DFT results

Compound; Space group; Theory; Critical temperature T_c (Coulomb pseudopotential μ* = 0.10, 4f moments excluded) [K]; Critical temperature T_c (Coulomb pseudopotential μ* = 0.16, 4f moments excluded) [K]
Er1 Rh2 Si2; I4/mmm; r²SCAN; 0.30; 0.00